DFT results

According to RPBE, MoIr [P-3m1, trigonal] has a N(E) within ~0.2 eV of EF of 1.000 states/eV per atom.
At the PBE+D3(BJ) level, NbS2 [P-3m1, trigonal] (in the PtS2 lattice) shows a N(E) within ~0.2 eV of EF of 0.903 states/eV per atom, a mean Fermi speed of 3.193 10⁵ m/s, a GH of 42.05 GPa, a Hill-averaged Young's modulus of 110.0 GPa, an elastic tensor component C11 of 131.8 GPa and an elastic tensor component C12 of 46.57 GPa.
At the WC level, B2 LuIr [Pm-3m, cubic] (remark: doubtful) shows a N(E) within ~0.2 eV of EF of 0.204 states/eV per atom and a mean Fermi speed of 2.283 10⁵ m/s.
At the PBE+D3(BJ) level, Cu2AsBr [P3m1, trigonal] (uniaxially strained by -1.5% along [11-20]) shows a N(E) within ~0.2 eV of EF of 0.336 states/eV per atom, a mean Fermi speed of 5.193 10⁵ m/s, a strain energy of 0.281 meV atom⁻¹ and a uniaxial normal stress (compression negative) of -0.317 GPa.
According to GGA-PBEsol, Se [Pmma, orthorhombic] (biaxial ε∥ = +1.5%, (010) plane) has a N(E) within ~0.2 eV of EF of 0.517 states/eV per atom and an average in-plane stress (tensile positive) of 1.430 GPa.
According to GGA-PBE, CsCl-type ScRu (+1.5% (001) biaxial strain, out-of-plane dimension fixed) has a N(E) within ~0.2 eV of EF of 1.006 states/eV per atom, a mean Fermi speed of 4.798 10⁵ m/s, a strain energy of 7.064 meV atom⁻¹ and an average in-plane stress (tensile positive) of 4.675 GPa.
At the r2SCAN+rVV10 level, Hf3Cr3C4 [P3m1] shows a N(E) within ~0.2 eV of EF of 0.197 states/eV per atom, a degree of spin polarisation around EF of 11.91 % and a largest on-site spin moment of 2.658 Bohr magnetons.
According to r²SCAN, LiAgGa2 [Fm-3m, cubic] has a N(E) within ~0.2 eV of EF of 0.276 states/eV per atom.
According to LAK, W2CoAl5 [P4/mmm] (+1.5% uniaxial strain along [100]) has a N(E) within ~0.2 eV of EF of 0.262 states/eV per atom, a degree of spin polarisation around EF of -62.22 % and a largest on-site spin moment of 1.845 Bohr magnetons.
According to GGA-PBE, HfNb4N5 [Immm, orthorhombic] (pressurized to 10 GPa) has a N(E) within ~0.2 eV of EF of 0.339 states/eV per atom.
According to GGA-PBEsol, Ag4CuAl5 [P-6m2] (at 4.5 GPa) has a N(E) within ~0.2 eV of EF of 0.244 states/eV per atom.
According to GGA-PBEsol, NbO2 [I41/amd, tetragonal] (pressurized to 6 GPa) has a N(E) within ~0.2 eV of EF of 0.229 states/eV per atom and an enthalpy relative to the fluorite phase of -130.8 meV atom⁻¹.